{"formula": "interstitial H in amorphous InGaZnO4 (cooled at 270 K/ps)", "case": "168-atom sample no. 3", "xc": "HSE06", "remark": "a learned potential made the glass; not checked against measurements; the RPA puts such levels lower in energy", "transition level below conduction band (+1/-1, between each charge's most stable site, counting only the hydride at -1) [eV]": -1.02, "transition level below conduction band (+1/-1, between each charge's most stable site) [eV]": -0.72}